DFT results

PBEsol + Boltzmann transport gives YCo2Si2 (space group I4/mmm) (remark: the same calculation in r2SCAN missed its lab check) a phonon-limited resistivity at 295 K (along a) of 17.3 μΩ cm, a phonon-limited resistivity at 295 K (along c) of 9.67 μΩ cm and a phonon-limited resistivity at 295 K (averaged over directions) of 13.7 μΩ cm.
rev-vdW-DF2 gives S out-diffusion at the Al-terminated θ-CuAl2(001) surface (1.4 S atoms/nm², from its most stable site 2.15 to 5 Å deep to that on the surface) (remark: not checked against measurements; rough, as the saddle is mainly a motion of other atoms) a zero-point correction to the barrier of -0.02 eV and a rate prefactor (300 °C) of 8.3e+12 s⁻¹.
PBE0-D3(BJ)/SMD//B3LYP-D4 gives the aqueous cleavage of the Si-O bond of Si(OH)3-OSi(OH)3 (a cluster model of SiO2) by H3PO4 with H3O⁺ (3 further explicit waters, etchant at 1 mol/L, its parts already together, associative path) (remark: this method missed its lab check; the change with temperature is unreliable) a log10 of the Eyring rate per bond in s⁻¹ (80 °C, 1 mol/L of preassociated etchant) of 2.7 and a log10 of the Eyring rate per bond in s⁻¹ (160 °C, 1 mol/L of preassociated etchant) of 2.4.
r2SCAN ΔSCF on r2SCAN+rVV10 geometries predicts that an N atom (in C6H16NSi; bonded to 2 C and Si) of reacted SiH3(NiPr2) (split into C6H16NSi (on O) and H (on Mo)) on Mo(110), with half a layer of O in threefold hollows (2×1) (coverage 0.89 per nm²) (remark: not checked against measurements; other products may be lower) has an initial-state part of the N 1s shift (relative to N bonded to 2 C and Si in gaseous SiH3(NiPr2), after adding the adsorbate-free surface's work function) of 1.31 eV.